We ran r2SCAN+rVV10 on Ag2CuSn (P3m1) (at 7.5 GPa) (remark: doubtful) and found that its average Fermi velocity is 9.707 10⁵ m/s.